Simulation summary

When gaseous InHCl (name: chlorohydridoindium) is calculated with ωB97X-D3(BJ), the energy of zero-point vibrations is 0.150 eV.
We ran ωB97M-V//ωB97X-D3(BJ) on GeH2(NH2)⁻(g) → GeH(NH2)⁻(g) + H(g) (remark: not checked against measurements) and found that its energy of dissociation at 0 K is 2.94 eV.